{"compound": "SrCu4Sb2", "space_group": "R-3m", "system": "on the lattice of SrCu4As2", "method": "HSE12s", "density of states within about 0.2 eV of the Fermi energy [states/eV per atom]": 0.169}
{"compound": "β1-AlCu₃", "system": "+2% uniaxial strain along [001]", "method": "DFT-LDA", "density of states within about 0.2 eV of the Fermi energy [states/eV per atom]": 0.255, "Fermi-surface average of v_F [10⁵ m/s]": 12.21}